Simulation summary

compound	space group	system	functional	remark	electron effective mass m* [m₀]
AlGa4AsN6	R3, No. 146	-	r²SCAN+rVV10	-	0.31
ScAgHfSe4	Imma	-	SCAN+rVV10	-	0.27
Sr6TeS4Se	C2/m, No. 12	at 0.5 GPa	DFT-PBEsol	doubtful	0.39
carbon tetrafluoride (CF4)	Cmc21, No. 36	-	rev-vdW-DF2	-	0.68
TiSn2Ge3Se12	P1, No. 1	-	DFT-PBEsol	-	1.23
Al2HfF8	C2/m, No. 12	-1% biaxial strain in the (010) plane	TM	doubtful	4.23
orthorhombic mercuric oxide	-	-	rev-vdW-DF2	-	1.10
O1-nickel dioxide	P-3m1, No. 164	+0.8% uniaxial strain along [1-100]	DFT (LDA)	doubtful: it relaxed to a cell whose proportions differ from the given one's by over 8%	0.72
ScAgSe2	P3m1, No. 156	on the lattice of AgAlSe2	DFT-PBEsol	-	0.54
Hf2N2Se	Immm, No. 71	-	vdW-DF3-opt1	doubtful	0.42
MoZn2O4	C2/c, No. 15	-1.2% uniaxial strain along [010]	DFT-PBEsol	doubtful	0.43
SrSbS4	P-1, No. 2	+3% biaxial strain in the (001) plane	DFT (r2SCAN)	-	0.53